Simulation summary

TlCdRhCl₆ (thallium cadmium rhodium chloride) [P312, no. 149], +1% (10-10) biaxial strain, out-of-plane dimension fixed by HISS+SOC -> computed band gap 3.9 eV
BaGa₂Te₄ (barium gallium telluride) [P4/nbm, no. 125] by HISS -> computed band gap 1.5 eV
YCoSi₂ (yttrium cobalt silicide) [Cmcm, no. 63] by PBEsol+DMFT -> computed band gap 0.0 eV
LaRh2Zn3 [P6/mmm] by sX-LDA -> computed band gap 0.0 eV
intermetallic NbCuZn₂ [P4/mmm, no. 123] by HISS -> computed band gap 0.0 eV
WV₂C₂ (tungsten vanadium carbide) [R-3m, no. 166] by LDA -> computed band gap 0.0 eV
Al₂PAs [P3m1, no. 156], (0001) plane strained biaxially by -2.4% by GLLB-SC -> computed band gap 2.7 eV
ZrTiNi₂Ge₄ (zirconium titanium nickel germanide) [P4mm, no. 99] by PBEsol+SOC -> computed band gap 0.0 eV
MgCdZnO₃ (magnesium cadmium zinc oxide) [P3m1, no. 156], under 15 GPa by PBEsol0 -> computed band gap 2.7 eV
CaLaSi₂ (calcium lanthanum silicide) [Pmc2₁, no. 26] by HSE06 -> computed band gap 0.0 eV
CdI2-type SiS₂, -1% uniaxial strain parallel to [11-20] by r²SCAN0 -> computed band gap 3.1 eV
SrS₃ (strontium sulfide) [P-42₁m, no. 113] by CAM-B3LYP -> computed band gap 5.7 eV